DFT results

According to GGA-PBE, orthorhombic TiFe6Co3 (No. 65) has a formation energy per atom of -0.1 eV/atom. According to r2SCAN meta-GGA, tetragonal CaPdBN (No. 129) has a formation energy per atom of -1.0 eV/atom. According to r²SCAN+rVV10, triclinic H26Si14C5O25 (No. 1) has a net magnetic moment μ of 0.0 μ_B/atom. At the HSE06 hybrid DFT level, orthorhombic magnesium indium sulfide (MgIn2S4) (No. 74) shows a calculated VBM–CBM gap of 2.0 eV.